Simulation summary

HSE06 gives UMnRa2O6 (Fm-3m, No. 225) a calculated bandgap energy of 2.51 eV.
HSE06 predicts that rubidium aluminate (RbAlO2) (Fd-3m, No. 227) has a calculated bandgap energy of 5.09 eV.
HSE06 gives NiPd(NH3)4(C2O4)2·4H2O (I222, No. 23) a calculated bandgap energy of 4.96 eV.
HSE06 gives WTl2Cl6 (I4/mmm, No. 139) a calculated bandgap energy of 1.10 eV.
r²SCAN+rVV10 predicts that La3YBi4 (Cmmm) has a calculated bandgap energy of 0.00 eV.
HSE06 predicts that K4FrF5 (C2/m, No. 12) has a calculated bandgap energy of 7.41 eV.
HSE06 gives K3BS3O12 (Ibca, No. 73) a calculated bandgap energy of 7.30 eV.
HSE06 predicts that Li3V2(HPO4)2(PO4)2 (P1) has a calculated bandgap energy of 1.74 eV.
r²SCAN+rVV10 predicts that CdSn2S2Br2 (C2/m) has a calculated bandgap energy of 1.97 eV.
r2SCAN predicts that Sc2MgIn5 (Pbam) has a calculated bandgap energy of 0.00 eV.
GW (G0W0@r²SCAN) predicts that MgGeSb2 (I-42d, No. 122) has a calculated bandgap energy of 1.10 eV.
r2SCAN gives CsMnSe2O8 (C2/m, No. 12) a calculated bandgap energy of 0.90 eV.
HSE06 gives WMo3Se4S4 (P3m1) a calculated bandgap energy of 0.90 eV.
r2SCAN gives BiLaCa2O6 (R-3, No. 148) a calculated bandgap energy of 2.88 eV.
r2SCAN gives Pd3Ni (Cmcm, No. 63) a calculated bandgap energy of 0.00 eV.
HSE06 gives C5H7ClN2NiO4 (Pna21) a calculated bandgap energy of 3.40 eV.
HSE06 gives cadmium selenide (CdSe) (P6_3/m, No. 176) a calculated bandgap energy of 1.80 eV. Experiment gives CdSe (P63mc) a band gap of 1.7 eV (300 K).
HSE06 predicts that CeLiCs2I6 (Fm-3m, No. 225) has a calculated bandgap energy of 4.04 eV.
HSE06 gives MoRaO3 (P4/mmm, No. 123) a calculated bandgap energy of 0.00 eV.
HSE06 predicts that NiSr2O3Cl (P4/nmm, No. 129) has a calculated bandgap energy of 0.00 eV.
HSE06 predicts that PbLiKCl4 (P2_1/m, No. 11) has a calculated bandgap energy of 4.90 eV.
GW (G0W0@r²SCAN) gives Be2ZnTe3 (Cc, No. 9) a calculated bandgap energy of 3.21 eV.
HSE06 predicts that thorium monoselenide (ThSe) (Pm-3m, No. 221) has a calculated bandgap energy of 0.00 eV. In experiments on ThSe (Fm-3m), the band gap is 0 eV (a metal, no gap).
HSE06 gives Y2CeS3 (Immm, No. 71) a calculated bandgap energy of 0.00 eV.